Calculated properties

rev-vdW-DF2 run on Co(CO)4 on Co/Si-terminated CoSi(100) in the presence of preadsorbed chlorine (6.8 × 10¹⁴ atoms/cm²), cell cross-section 1.17 nm^2 (remark: this method missed its lab check on clean surfaces; the surface itself rearranges; the layer rearranges into a higher form than its reference, and a lower one may exist; a pose with a barely broken bond is lower; an adsorbed state may be short-lived; it may split as it lands) finished: surface binding energy of the adsorbate, Eb (negative if bound) = -1.41 eV
RPBE-D3//r2SCAN+rVV10 run on SiH2(NEt2)2 adsorbed on bare GaN(10-10), adsorbed without dissociation, 0.55/nm² (remark: not checked against measurements; partly dissociated, with a bond stretched by over 18%) finished: adsorption energy, negative when adsorption is favourable = -3.36 eV
r2SCAN+rVV10 run on Si2H6 adsorbed on hydroxylated β-Ga2O3(010), with 5.8 terminal OH and 5.8 bridging OH per nm², coverage 0.73 per nm², intact (remark: not checked against measurements) finished: adsorption energy, negative when adsorption is favourable = -0.50 eV
rev-vdW-DF2 run on HN(CH3)2 on the bare (110) surface of IrO2, adsorbed without dissociation, 0.83/nm² (remark: the same calculation in r2SCAN+rVV10 missed its lab check; the thin slab distorts) finished: adsorption energy, negative when adsorption is favourable = -2.88 eV